freestanding anatase (I41/amd) TiO2 (100) slab with 8 cation layers, (2×1) surface cell, 3 extra O in peroxide form per face per 72 Å²
functional: one-shot HSE06 on r2SCAN+rVV10 orbitals and geometries
remark: not checked against measurements; these methods wrongly put other TiO2 phases below rutile
energy relative to the bulk rutile (P42/mnm) phase and free O2 at 0 K: 283.8 meV per cation
energy of the crystal that it was cut from relative to the bulk rutile (P42/mnm) phase: -90.5 meV per cation